DFT results

Crystal & Space group & Functional & Mean electron effective mass [electron masses] \\
\hline
Ag2Ba2CoO2Se2 & I4/mmm, tetragonal & r2SCAN & 0.63 \\
AgCuSe & Pnma & r2SCAN & 0.55 \\
ordered Cs2Ga2.5Al0.5 & C2, monoclinic & r2SCAN & 0.45 \\
RbKGeSeS2 & C2/m & r2SCAN+rVV10 & 1.00 \\
AuF2 & I4/mcm, tetragonal & r2SCAN & 1.60 \\
Ba2HIO & C2/m, monoclinic & r2SCAN+rVV10 & 1.10 \\
O6OsPtSr & P312, trigonal & r2SCAN & 3.20 \\
Al2Ca3Sb4 & C2/c, monoclinic & r2SCAN+rVV10 & 0.61 \\
La3BeInS7 & P63 & r2SCAN & 4.10 \\
C16H16Cl2N4O6 & P-1, triclinic & r2SCAN+rVV10 & 4.30 \\
Ho(CH3ON)2(HCO2)3 & C2 & r2SCAN & 8.10 \\
CaLa3Co2O8 & Cm & r2SCAN+U & 2.60 \\
AmO3Rb & Pm-3m, cubic & r2SCAN & 2.90 \\
CuPbSe3Y & Cmcm, orthorhombic & r2SCAN & 0.59 \\
B2FeLi2MnO6 & Cc, monoclinic & r2SCAN+U & 0.80 \\
AgTaWO6 & P-31c & r2SCAN & 2.30 \\